First-principles data

Compound & System & Method & Remark & Result \\
\hline
the second transition state in the aqueous cleavage of the Si-O bond of Si-OH at a corner of the cage Si4O6, whose other corners bear H (a cluster model of SiO2) by OH⁻ & 3 further explicit waters, etchant at 1 mol/L, associative path; at this point: Si-O forms and 2 H transfers & B3LYP-D4/C-PCM & - & length of the Si–O bond to the leaving group 1.838 angstrom; magnitude of the imaginary wavenumber 1147 cm-1; length of the partially formed Si-O bond 1.897 angstrom; angle of the bond being formed to the leaving-group bond 89 deg \\
the intermediate in the aqueous cleavage of the Si-O bond of SiH(GeH3)2-OH (a cluster model of SiGe) by HF & 3 further explicit waters, etchant at 1 mol/L, associative path; at this point: adduct & B3LYP-D4/C-PCM & - & length of the Si–O bond to the leaving group 1.725 angstrom; length of the new Si-F bond 1.785 angstrom; angle between the newly bound group and the leaving group at the reaction center 86 deg \\
gas-phase formation of SiH4 and BH2OCH3 from SiH3OCH3 and BH3 via ligand exchange & - & ωB97X-D3(BJ) & - & R_Si–O (reacting bond in reactant 1) 1.65 angstrom; Mayer bond order of the reacting Si-O bond in the first reactant 1.13; q_Hirshfeld(Si) in the first reactant 0.38 e; length of the reacting B–H bond in the second reactant 1.20 angstrom; Mayer bond order in reactant 2 of the B–H bond involved in the reaction 0.98; charge on the boron centre in the second reactant by Hirshfeld partitioning 0.18 e \\
third transition state in the aqueous cleavage of the Si-O bond of SiF3-OAl(OH)3⁻ (a cluster model of a silicate of Al) by F⁻ & 3 further explicit waters, etchant at 1 mol/L, associative path; at this point: 2 H transfers & B3LYP-D4/C-PCM & continuum solvation is poor at so high a charge & length of the Si–O bond to the leaving group 1.757 angstrom; magnitude of the imaginary wavenumber 986 cm-1 \\
first transition state in the aqueous cleavage of the Si-O bond of Si(CH2CH2CF3)(OH)2-OSiH3 (a cluster model of a low-k film or a silane's monolayer) by H3PO4 & 3 further explicit waters, etchant at 1 mol/L, associative path; at this point: Si-O forms and 2 H transfers & B3LYP-D4/C-PCM & - & length of the Si–O bond to the leaving group 1.836 angstrom; magnitude of the imaginary wavenumber 519 cm-1; length of the partially formed Si-O bond 1.920 angstrom; angle of the bond being formed to the leaving-group bond 173 deg \\
second transition state in the aqueous cleavage of the Si-O bond of SiF-O at a corner of the prism Si6O9, on the edge between its two triangles, whose other corners bear H (a cluster model of SiO2) by HF with H3O⁺ & 3 further explicit waters, etchant at 1 mol/L, its parts already together, associative path; at this point: Si-O breaks and H transfer & B3LYP-D4/C-PCM & - & length of the Si–O bond to the leaving group 2.156 angstrom; magnitude of the imaginary wavenumber 95 cm-1 \\
fourth intermediate in the aqueous cleavage of the Si-O bond of SiF3-OAl(OH)3⁻ (a cluster model of a silicate of Al) by water (helped by H3PO4) & 3 further explicit waters, etchant at 1 mol/L, associative path; at this point: adduct & B3LYP-D4/C-PCM & - & length of the Si–O bond to the leaving group 1.810 angstrom \\
an intermediate of the gas-phase ligand exchange Si(OCH3)4 + SiH3N(CH3)2 → Si(N(CH3)2)(OCH3)3 + SiH3OCH3 & singlet, with both the old and the new bonds & ωB97X-D3(BJ) & - & r_Si–O (bond cleaved in the reaction) 1.85 angstrom; Si-O MBO (bond broken on reaction) 0.69; r_Si–N (bond cleaved in the reaction) 1.89 angstrom; Si-N MBO (bond broken on reaction) 0.74; r(Si–N) for the bond made in the reaction 1.88 angstrom; Mayer bond order for the silicon–nitrogen bond established in the course of the reaction 0.73 \\